DFT results

Task: estimate the DFT (LDA) result for monoclinic ordered Sn₀.₂₅Si₀.₃₇₅Ge₀.₃₇₅ [Pm] (+1% uniaxial strain along [001]).
Answer: total energy per atom referenced to zero strain 0.867 meV atom⁻¹ and uniaxial stress σ (positive in tension) 1.184 GPa

Task: estimate the PET-MAD-S 1.6 (machine-learned potential) result for orthorhombic Sr₂MgBi₂ [Cmc2₁].
Answer: compression modulus 27 GPa

Q: What does DFT-r2SCAN give for tetragonal In₂B₃N₅ [I4̄m2] (at 2 GPa)?
A: The unit cell dimension a is 2.841 Å, the lattice parameter c is 22.28 Å, the theoretical density is 6.133 g/cm³, the average nearest-neighbor distance ⟨d_NN⟩ is 1.769 Å and the mean distance between the indium site and the 4 closest atoms is 2.083 Å.

Task: estimate the DFT-r2SCAN result for wolframite-type scandium orthotantalate (-0.75% biaxial strain in the (010) plane).
Answer: total energy per atom referenced to zero strain 1.389 meV atom⁻¹ and average in-plane stress (tensile positive) -2.556 GPa